Compound & Space group & Theory & Result & measured \\
\hline
CaMgC3P & R-3m & r²SCAN+rVV10 & mass per unit volume 2.45 g/cm³; E$_{compound}$ − E$_{competing}$ phases 9 meV per atom; cohesive energy 5.66 eV/atom; DOS at E$_F$ 0.13 per eV per atom & - \\
WRhPt & Pnma & r2SCAN & mass per unit volume 18.11 g/cm³; E$_{compound}$ − E$_{competing}$ phases -13 meV per atom; cohesive energy 6.67 eV/atom; DOS at E$_F$ 0.51 per eV per atom & - \\
K$_2$Ag$_2$Cd & R$\bar{3}$m, no. 166 & r2SCAN & mass per unit volume 3.37 g/cm³; E$_{compound}$ − E$_{competing}$ phases 10 meV per atom; cohesive energy 1.73 eV/atom; DOS at E$_F$ 0.46 per eV per atom & - \\
Hg$_3$TeS$_2$ & Imm2, no. 44 & r²SCAN+rVV10 & mass per unit volume 7.74 g/cm³; E$_{compound}$ − E$_{competing}$ phases 45 meV per atom; cohesive energy 1.98 eV/atom; DOS at E$_F$ 0.01 per eV per atom & - \\
K$_5$BN$_2$Cl$_2$ & Immm, no. 71 & r2SCAN & mass per unit volume 2.03 g/cm³; E$_{compound}$ − E$_{competing}$ phases 59 meV per atom; cohesive energy 3.44 eV/atom & - \\
LaPdH$_3$ & Pm$\bar{3}$m, no. 221 & r2SCAN & mass per unit volume 7.29 g/cm³; E$_{compound}$ − E$_{competing}$ phases 67 meV per atom; cohesive energy 3.57 eV/atom; DOS at E$_F$ 0.28 per eV per atom & - \\
ZrO(SO$_4$) & I$\bar{4}$m2, no. 119 & r2SCAN & mass per unit volume 3.78 g/cm³; E$_{compound}$ − E$_{competing}$ phases 52 meV per atom; cohesive energy 5.62 eV/atom & - \\
CsBiO$_2$ & C2/c, no. 15 & r2SCAN & mass per unit volume 6.32 g/cm³; cohesive energy 3.60 eV/atom & - \\
KMg$_4$InAs$_4$ & I$\bar{4}$m2, no. 119 & r2SCAN & mass per unit volume 3.49 g/cm³; E$_{compound}$ − E$_{competing}$ phases 85 meV per atom; cohesive energy 2.80 eV/atom & - \\
KScW$_2$O$_8$ & P$\bar{3}$m1, no. 164 & r2SCAN & mass per unit volume 4.60 g/cm³; E$_{compound}$ − E$_{competing}$ phases 26 meV per atom; cohesive energy 6.32 eV/atom & - \\
Rb$_2$NaGaSb$_2$ & Ibam, no. 72 & r²SCAN+rVV10 & mass per unit volume 4.12 g/cm³; E$_{compound}$ − E$_{competing}$ phases -34 meV per atom; cohesive energy 2.47 eV/atom & - \\
LiZn$_2$ & Cmcm, no. 63 & r2SCAN & mass per unit volume 5.55 g/cm³; E$_{compound}$ − E$_{competing}$ phases -3 meV per atom; cohesive energy 1.70 eV/atom; DOS at E$_F$ 0.20 per eV per atom & - \\
TiTa2W & F-43m & r²SCAN+rVV10 & mass per unit volume 14.60 g/cm³; E$_{compound}$ − E$_{competing}$ phases 106 meV per atom; cohesive energy 7.45 eV/atom; DOS at E$_F$ 1.40 per eV per atom & - \\
CoMoN$_2$ & P6$_3$/mmc, no. 194 & r2SCAN & mass per unit volume 7.96 g/cm³; E$_{compound}$ − E$_{competing}$ phases -24 meV per atom; cohesive energy 5.34 eV/atom & - \\
γ-MgAgSb & - & r2SCAN & mass per unit volume 5.71 g/cm³; cohesive energy 2.63 eV/atom & - \\
K$_2$Si$_2$O$_5$ & Aea2, no. 41 & r2SCAN & mass per unit volume 2.47 g/cm³; E$_{compound}$ − E$_{competing}$ phases 32 meV per atom; cohesive energy 5.51 eV/atom & K2Si2O5 (phase not stated): density 2.5 g/cm³ \\